crystal; space group; method; absorption cross section per unit volume of a small sphere in water from 400 to 700 nm [μm²/μm³]; absorption cross section per unit volume of a small sphere in water from 700 to 1350 nm [μm²/μm³]
Sc2RhB6; Pbam; r2SCAN meta-GGA; 13; 6.8
tetragonal WSi2; I4/mmm; r2SCAN meta-GGA; 3.2; 1.2
Ca2Ni2Ga; C2/c; r2SCAN meta-GGA; 22; 4.9
Sr2Pd3CuAl4; P-4m2; r2SCAN meta-GGA; 35; 3.7
MgNi2Ga; Fm-3m; r2SCAN meta-GGA; 23; 7.8
VPd2; Immm; r2SCAN meta-GGA; 9.4; 3.6
La2AlGe3; Pmm2; r2SCAN meta-GGA; 19; 4.5
Ca2Pt7ZnP3; I-4m2; r2SCAN meta-GGA; 17; 3.2
VCoPt2; P4/mmm; r2SCAN meta-GGA; 8.7; 2.9
SrBeAs2; Fmm2; r2SCAN meta-GGA; 12; 4.3
TiFeNiPt; Pmmm; r2SCAN meta-GGA; 8.7; 2.1
CaNi3Ge2; P6/mmm; r2SCAN meta-GGA; 23; 6.9